DFT results

Task: estimate the DFT-PBEsol result for a neutral nickel vacancy defect (site 3 of 3) in Al<sub>2</sub>HfNi<sub>2</sub>Zr (P-62m) (36-atom cell, from the pure elements).
Answer: formation energy E<sub>f</sub> 1.76 eV

Q: What does DFT-PBEsol give for a neutral Al vacancy (site 2 of 3) in GaAlP2 (P3m1) (36-atom cell, from the pure elements)?
A: The formation energy E<sub>f</sub> is 4.91 eV.

Task: estimate the PBE+D3(BJ) result for a neutral fluorine vacancy defect in matlockite-type BaClF (P4/nmm) (24-atom cell, from the pure elements) (remark: doubtful: it includes the strain energy of another functional's geometry).
Answer: formation energy E<sub>f</sub> 6.36 eV

Q: What does DFT-PBE give for a neutral Te-on-Ge antisite in Sn2GeSTe2 (P3m1) (24-atom cell, from the pure elements)?
A: The formation energy E<sub>f</sub> is 1.28 eV.

Q: What does DFT-PBEsol give for a neutral titanium vacancy defect in PtSiTi (Pnma) (24-atom cell, from the pure elements) (remark: doubtful: it includes the strain energy of another functional's geometry)?
A: The formation energy E<sub>f</sub> is 3.56 eV.

Q: What does DFT-r2SCAN give for a neutral Si interstitial in ZrSiC2 (R3m) (64-atom cell, from the pure elements)?
A: The formation energy E<sub>f</sub> is 1.57 eV.

Task: estimate the DFT-r2SCAN result for a neutral silver vacancy defect in AgHf<sub>2</sub>LaO<sub>6</sub> (Pmn2<sub>1</sub>) (40-atom cell, from the pure elements) (remark: doubtful: it includes the strain energy of another functional's geometry).
Answer: formation energy E<sub>f</sub> 1.24 eV

Task: estimate the DFT-r2SCAN result for a neutral interstitial hydrogen atom in ordered Hf<sub>0.75</sub>Ti<sub>0.25</sub>O<sub>2</sub> (I-42m) (24-atom cell, from the pure elements) (remark: doubtful: it includes the strain energy of another functional's geometry).
Answer: formation energy E<sub>f</sub> 2.04 eV

Task: estimate the DFT-r2SCAN result for neutral arsenic on the gallium site in CuPt-type In<sub>0.5</sub>Ga<sub>0.5</sub>As (28-atom cell, from the pure elements) (remark: doubtful).
Answer: formation energy E<sub>f</sub> 1.85 eV

Q: What does DFT-PBE give for neutral zinc on the germanium site in ilmenite-type zinc metagermanate (40-atom cell, from the pure elements)?
A: The formation energy E<sub>f</sub> is 4.11 eV.

Q: What does PBEsol+D3 give for a neutral phosphorus vacancy defect (site 4 of 6) in Al<sub>2</sub>Ga<sub>3</sub>InP<sub>6</sub> (P3m1) (36-atom cell, from the pure elements) (remark: doubtful: it includes the strain energy of another functional's geometry)?
A: The formation energy E<sub>f</sub> is 3.75 eV.

Task: estimate the DFT-PBEsol result for a neutral cobalt vacancy defect in B20 cobalt monogermanide (P2<sub>1</sub>3) (32-atom cell, Co-rich).
Answer: formation energy E<sub>f</sub> 0.72 eV